Simulation summary

## tetragonal polymorph of HfO2 (P42/nmc), polar-phase (101) in-plane lattice, ε∥ = +3%, this phase in its lowest-energy epitaxial orientation
r2SCAN+rVV10 results
remark: not checked against measurements; the tetragonal cell is distorted, and is tetragonal only on average
computed band gap: 5.31 eV

## low quartz (silica), Ge-Cu pair (Ge(Si)–Cu(i)), charge +2, spin 1/2, about C1 symmetry, nucleus: Cu with 4 O at 1.88 to 2.24 Å, part of the defect and with the most spin
r2SCAN on HSE06 geometries results
remark: not checked against measurements
quadrupole coupling eQVzz/h of ⁶³Cu: -68.1 MHz

## atomic F on the Al-terminated NiAl(100) surface, the most weakly bound atom of an adsorbed layer of 10.6 F atoms/nm² (7 per cell), with the others left on the surface, most stable site
rev-vdW-DF2 results
remark: metastable, as a structure with a displaced host atom lies lower
vibrational frequency of F in the fixed host (lowest of three modes): 47 cm⁻¹
vibrational frequency of F in the fixed host (middle of three modes): 99 cm⁻¹
vibrational frequency of F in the fixed host (highest of three modes): 577 cm⁻¹

## H2O2 cleavage of the Al-N bond in AlF2(H2O)-NHAl(OH)2(H2O), a cluster model of AlN, in aqueous solution, with the O-O bond of H2O2 left intact, 3 additional explicit H₂O, etchant at 1 mol L⁻¹, path starting with binding of the new group at the metal center
ωB97M-V/SMD//B3LYP-D4 results
remark: this method missed its lab check; the metal has fewer neighbors than in many solids, so may react far more easily than its film; the metal may hold too few waters; ωB97M-V's barriers on metals are below measured ones; forms with a further bridge, which can be much lower, were left out
Gibbs energy barrier at 25 °C (largest rise from the reactants or any minimum reached first): 64.0 kJ/mol
log10 of the Eyring rate per bond in s⁻¹ (25 °C, 1 mol/L of etchant): 1.6

## *CH3C(CH)N → *CH2C(CH)N + *H on the Co/Si-terminated CoSi2(110) facet
rev-vdW-DF2 results
remark: this method missed its lab check
activation barrier from the adsorbed reactant: 0.98 eV

## wurtzite aluminum nitride, Ir incorporated on the Al sublattice (Ir(Al)), charge -1, spin 3/2, about C3v symmetry, nucleus: Al with 4 N at 1.85 to 1.90 Å, 3.2 Å from the atom with the most spin, mean of 3 alike
DD-PBE0 on HSE06 geometries results
remark: the isotropic part lacks core polarization
isotropic ²⁷Al hyperfine coupling a: 2.25 MHz
axial ²⁷Al hyperfine coupling b (A∥ = a + 2b): 0.45 MHz

## diamond cubic Si [Fd-3m], Au on Si's site next to Te on Si's site, in its lowest form at each charge
DFT-HSE06 results
remark: the spin is unsure
change in formation energy at a hydrostatic volume change of -1.5% (charge +1, Fermi level at the valence band top): 147 meV
change in formation energy at a hydrostatic volume change of +1.5% (charge +1, Fermi level at the valence band top): -144 meV
change in formation energy at -2% biaxial strain in the (001) plane in the most favourable orientation (charge +1, Fermi level at the valence band top): 141 meV
change in formation energy at +2% biaxial strain in the (001) plane in the most favourable orientation (charge +1, Fermi level at the valence band top): -275 meV
change in formation energy at +1% strain under uniaxial stress along [110] in the most favourable orientation (charge +1, Fermi level at the valence band top): -94 meV

## diamond-cubic germanium, B-S pair (B(Ge)–S(Ge)), most stable configuration of each charge state
DFT-r2SCAN results
relaxation volume (charge +1, Fermi level at the valence band top): -13.2 Å³
relaxation volume (charge +1, Fermi level at the conduction band bottom): -5.8 Å³
slope of the formation energy with tensile biaxial strain in the (001) plane (charge +1, Fermi level at the valence band top): 77 meV/%
slope of the formation energy with tensile strain under uniaxial stress along [110] (charge +1, Fermi level at the valence band top, minimum over orientations): 0 meV/%
slope of the formation energy with tensile strain under uniaxial stress along [110] (charge +1, Fermi level at the valence band top, maximum over orientations): 76 meV/%